Calculated properties

KZn(HPO4)(H2PO4)·H2O (P-1)
functional: r2SCAN meta-GGA
mean Bader charge on potassium atoms: 0.91 e
mean Bader charge on zinc atoms: 1.41 e
mean Bader charge on hydrogen atoms: 0.65 e
mean Bader charge on phosphorus atoms: 3.88 e
mean Bader charge on oxygen atoms: -1.48 e

Tc2Ra3O7 (I4/mmm)
functional: r2SCAN meta-GGA
mean Bader charge on radium atoms: 1.60 e
mean Bader charge on technetium atoms: 2.04 e
mean Bader charge on oxygen atoms: -1.27 e

AlTa4C3 MAX phase
functional: r2SCAN meta-GGA
mean Bader charge on tantalum atoms: 1.52 e
mean Bader charge on aluminum atoms: -0.14 e
mean Bader charge on carbon atoms: -1.99 e

RuSc3Ge3 (C2/m)
functional: r2SCAN meta-GGA
mean Bader charge on scandium atoms: 1.52 e
mean Bader charge on ruthenium atoms: -1.07 e
mean Bader charge on germanium atoms: -1.17 e

C6H12N2O7Te (P-1)
functional: r2SCAN+rVV10
mean Bader charge on carbon atoms: 0.43 e
mean Bader charge on hydrogen atoms: 0.44 e
mean Bader charge on oxygen atoms: -1.25 e
mean Bader charge on nitrogen atoms: -1.33 e
mean Bader charge on tellurium atoms: 3.50 e

AcHS (P6_3/mmc)
functional: r2SCAN meta-GGA
mean Bader charge on actinium atoms: 2.05 e
mean Bader charge on hydrogen atoms: -0.67 e
mean Bader charge on sulfur atoms: -1.39 e

Ti2Ga2Al (P4/m)
functional: r2SCAN meta-GGA
mean Bader charge on titanium atoms: 0.96 e
mean Bader charge on gallium atoms: -1.04 e
mean Bader charge on aluminum atoms: 0.16 e

TaInPb2O6 (C2/m)
functional: r2SCAN meta-GGA
mean Bader charge on lead atoms: 1.43 e
mean Bader charge on indium atoms: 2.01 e
mean Bader charge on tantalum atoms: 3.00 e
mean Bader charge on oxygen atoms: -1.31 e